Calculated properties

With r2SCAN+rVV10 with HSE06 band edges, we obtain for a P-6m2 MoP(10-10)/Fm-3m CaS(100) Schottky contact (remark: this method failed a lab check: a barrier's change between two metals on one substrate) an electron Schottky barrier of 2.00 eV and a hole Schottky barrier of 1.40 eV.
Calculations on Pd(111) on ZnGa2O4(001) (spinel structure) with r2SCAN+rVV10 with HSE06 band edges yield an electron Schottky barrier of 1.67 eV.
Calculations on an I4/mmm NbGa3(101)/P3_121 GeO2(10-11) Schottky contact with r2SCAN+rVV10 with HSE06 band edges (remark: this method failed a lab check: a barrier's change between two metals on one substrate) yield an electron Schottky barrier of 0.832 eV and a hole Schottky barrier of 4.60 eV.
Calculations on a P2_1/m TaS3(10-1)/P6_3mc ZnO(10-10) Schottky contact with r2SCAN+rVV10 with HSE06 band edges (remark: this method failed a lab check: a barrier's change between two metals on one substrate) yield an electron Schottky barrier of 0.707 eV and a hole Schottky barrier of 1.81 eV.